compound	space group	system	method	remark	result	measured
Y2BiTe(11-20) slab	R-3m	t_film = 4.4 Å	SG4	doubtful: it includes the strain energy of another functional's geometry	E_surf 0.8 J m⁻²	-
Ca2Pd	P31m	Ni substituting for Pd (site 2 of 2), 1 in 9	r²SCAN+rVV10	-	D(E) averaged from about 0.4 eV below to about 0.4 eV above E_F 0.464 states/eV per atom	-
Sr3Cu4Al2(110) slab	C2/m	t_film = 12.0 Å	HISS	-	D(E) averaged from about 0.2 eV below to about 0.2 eV above E_F 0.482 states/eV per atom	-
CaY3Pt8	P3m1	Ni incorporated on the Pt sublattice (Ni_Pt) (site 2 of 4), 1 out of 24	r²SCAN	-	substitution energy E_sub 0.8 eV	-
Pt4Ag	C2/m	-	GGA-PBEsol	-	D(E) averaged from about 0.2 eV below to about 0.2 eV above E_F 1.410 states/eV per atom	-
Ti3Pt2NiSi3	P3m1	-	r²SCAN	-	formation energy -1.0 eV per atom	-
wurtzite CdSe	P63mc	Ti substituting for Cd, 12.5% Ti	DD-RSH-CAM	doubtful	theoretical widest DOS gap near the Fermi level E_F 1.203 eV; theoretical E_LUMO − E_HOMO 1.203 eV	undoped CdSe (hexagonal, P63mc): band gap 1.74 eV
K2HOBr(100) slab	P2_1/m	t_film = 6.3 Å	WC	-	theoretical band gap 3.4 eV	-